Calculated properties

crystal	space group	theory	remark	result
ordered In$_{0.5}$Al$_{0.5}$Se	C2/c, #15	HSE06	-	volume 28.0 Å³ per atom
VMn$_2$Zn	P4/mmm, #123	r2SCAN	doubtful	magnetic moment 1.08 μB per atom